When the reaction N-H* + HfCl4 → N-HfCl3* + HCl at a full inhibitor layer of pinacolborane (bound by HBpin + H* → BC6H12O2* + H2; 1.7 per nm²) on amorphous Si3N4 with 4.3 NH2 and 4.3 NH per nm² (1.16 nm² cell) is calculated with HSE06-D3(BJ)//r²SCAN+rVV10 (remark: not checked against measurements; its edge-sharing tetrahedra may be unusually reactive; one patch of a glass that a learned potential made; the slab has a lower form), the reaction energy (from the separated reactants to the adsorbed products) is -0.93 eV.